{"formula": "Al3N4Y", "sg": "No. 8", "case": "potassium on the yttrium site (K(Y)), atomically ordered alloy", "xc": "DD-RSH-CAM", "remark": "this charge state isn't settled", "distance from the K atom to its nearest neighbour, N (charge -1) [Å]": 2.27, "displacement of the K atom from the lattice site (charge -1) [Å]": 0.20, "distance from the K atom to its nearest neighbour, N (charge -2) [Å]": 2.34, "displacement of the K atom from the lattice site (charge -2) [Å]": 0.09}
{"formula": "anosovite-type N5Ta3", "case": "potassium on the tantalum site (K(Ta)), 8f position, CN = 6 (N), average neighbour distance 2.09 Å", "xc": "DFT (r2SCAN)", "distance from the K atom to its nearest neighbour, N (charge -2) [Å]": 2.38, "displacement of the K atom from the lattice site (charge -2) [Å]": 0.76, "distance from the K atom to its nearest neighbour, N (charge -4) [Å]": 2.24, "displacement of the K atom from the lattice site (charge -4) [Å]": 0.27}